Simulation summary

crystal & case & functional & remark & segregation energy from a substitutional site in bulk NiSi (negative if bound) [eV] \\
\hline
Cl-for-Ni substitution at the (101) twin interface in MnP-type NiSi & substituting for Ni on the boundary plane, one solute atom per 1.01 nm² & r2SCAN & not checked against measurements; the solute relaxes over 1 Å off that site & -2.81 \\